Formula  Case  Method  Remark  Total spin population on the Ir atoms [electrons]  Total spin population on the O atoms [electrons]  Total spin population on the Sr atoms [electrons]  Total spin population on the Ti atoms [electrons]
antiferrodistortive TiSrO$_{3}$  point defect Ir$_{\mathrm{Ti}}$, q = +2, S = 3/2, approximately C1 symmetry  HSE06  some of the distortion may be the host's own  1.61  1.39  0.02  -0.01